First-principles data

Task: estimate the PBEsol result for corundum-type Mg₄Ta₂O₉ in #165 ((11-20) biaxial strain, ε∥ = +3%, ε⊥ = 0).
Answer: theoretical lowest direct bandgap 4.256 eV

Q: What does PBE give for Ga1 In2 Sb4 Y1 in #25?
A: The mass density is 6.513 g/cm3, the nearest-neighbor distance averaged over all atoms is 3.008 Å, the lattice constant a is 4.471 Å, the cell parameter along the b axis is 5.596 Å, the lattice parameter c is 8.920 Å and the average of the 6 shortest interatomic distances from the Sb site is 3.124 Å.

Task: estimate the PBE result for C1 Fe1 Mn2 Zn1 in #123.
Answer: lattice constant a 3.880 Å, lattice parameter c 3.755 Å, mass density 7.144 g/cm3, nearest-neighbor distance averaged over all atoms 2.067 Å, shortest C–neighbor distance in the first coordination shell 1.877 Å and longest C bond length in the first coordination shell 1.940 Å

Task: estimate the PET-MAD-S 1.6 (machine-learned potential) result for K2ClF in P4/mmm.
Answer: elastic stiffness c44 8.95 GPa, ν (Hill average) 0.260, longitudinal wave velocity of the polycrystalline aggregate 4.445 km/s, transverse acoustic velocity vT in polycrystalline form 2.532 km/s and θD from elastic constants 282.5 K

Q: What does PET-MAD-S 1.6 (machine-learned potential) give for Cu2 Ge1 Pb1 S4 in #82 (+1.2% equibiaxial strain in (001))?
A: The lowest zone-center optical phonon frequency (negative if imaginary) is 34.47 cm-1.

Q: What does MACE-MPA-0 (machine-learned potential) give for CsTi2P2 in I4/mmm?
A: The bulk modulus is 32 GPa.

Task: estimate the r2SCAN result for HfSnO4 in P4/nbm.
Answer: mass density 9.033 g/cm3, nearest-neighbor distance averaged over all atoms 2.031 Å, lattice constant a 5.141 Å, lattice parameter c 5.024 Å and average of the 4 shortest interatomic distances from the Sn site 1.997 Å

Task: estimate the LDA result for Cd1 Cl8 Li6 in #225.
Answer: electron effective mass m* 0.42 mₑ

Task: estimate the PBEsol result for Al1 Au2 B1 C2 in #187.
Answer: E_f 0.9 eV/atom

Task: estimate the HSE06@PBE result for an isolated sheet of As3 Ge2 P3 Si4 (remark: doubtful).
Answer: IP 5.9 eV

Task: estimate the AM05 result for C14 Laves phase ZrRu₂.
Answer: DOS within ~0.4 eV of EF 1.010 states/eV per atom

Task: estimate the PBE result for C3 Hf2 N1 Ti2 in #160.
Answer: volume 11 Å3/atom

Task: estimate the SCAN result for K1 O2 V1 in #123.
Answer: net spin moment 0.5 μB/atom

Q: What does LDA give for Mo1 S2 Se2 Sn1 in #156?
A: The theoretical energy band gap is 0.0 eV.

Task: estimate the PET-OMat-S (machine-learned potential) result for Lu1 Mn2 O6 Sc1 in #164.
Answer: bulk modulus 168 GPa

Task: estimate the HSE06@PBE result for Hg2 Pb1 Se1 Te2 in #44.
Answer: theoretical energy band gap 0.9 eV

Task: estimate the PET-OMat-S (machine-learned potential) result for Al3 Cu1 Ir1 in #156.
Answer: lowest zone-center optical phonon frequency (negative if imaginary) 130.1 cm-1

Task: estimate the SevenNet-l3i5 (machine-learned potential) result for yttrium sesquioxide in #132.
Answer: E_f -3.2 eV/atom
In the lab, Y2O3 (cubic, Ia-3) shows a formation enthalpy of -455.4 kcal/mol (298 K).

Q: What does PBEsol give for Ge2 Si1 in #12 (+0.5% equibiaxial strain in (001))?
A: The lowest zone-center optical phonon frequency (negative if imaginary) is 82.83 cm-1.

Task: estimate the PBE+U result for Cr1 O10 Sr5 V2 in #8.
Answer: maximum local spin moment 2.900 μB

Q: What does PBEsol give for C5 Hf2 Mo3 in #166 (+1% equibiaxial strain in (0001))?
A: The strain component in the direction normal to (0001) is -0.820 %.

Task: estimate the LDA (VWN) result for fcc palladium.
Answer: DOS within ~0.2 eV of EF 2.122 states/eV per atom and mean Fermi velocity ⟨vF⟩ 2.986 10⁵ m/s

Task: estimate the LDA result for Fe1 H1 O2 in #31.
Answer: lattice constant a 2.750 Å, cell parameter along the b axis 4.160 Å, lattice parameter c 4.646 Å, mass density 5.553 g/cm3 and nearest-neighbor distance averaged over all atoms 1.355 Å
Experiment gives Fe1 H1 O2 (goethite (α), Pnma) a density of 4.3 g/cm³ (natural mineral).

Task: estimate the PBEsol result for O3 W1 Zn1 in #167.
Answer: volume 10 Å3/atom